Calculated properties

Within DFT (r2SCAN), YHfGa6 (P4/mmm, tetragonal) is found to have a ⟨q_Bader⟩(Y) of 1.47 e, a ⟨q_Bader⟩(Hf) of 1.30 e and a ⟨q_Bader⟩(Ga) of -0.46 e.
Within DFT (r2SCAN), Dy3InN (Pm-3m) is found to have an imaginary part of the dielectric constant due to interband transitions at 0.5 eV of 0.01, an imaginary part of the dielectric constant due to interband transitions at 0.75 eV of 0.00, an imaginary part of the dielectric constant due to interband transitions at 1 eV of 0.05, an imaginary part of the dielectric constant due to interband transitions at 1.25 eV of 7.2, an imaginary part of the dielectric constant due to interband transitions at 1.5 eV of 14 and an imaginary part of the dielectric constant due to interband transitions at 2 eV of 29.